We ran RPBE on grain-boundary Co in fcc Rh, S11 (113)[1-10] symmetric tilt boundary (one segregated atom for every 0.84 nm² of boundary) (remark: the same calculation in r2SCAN missed its lab check) and found that its solute binding energy at the most stable site relative to a substitutional site in bulk Rh, negative if bound is -0.08 eV.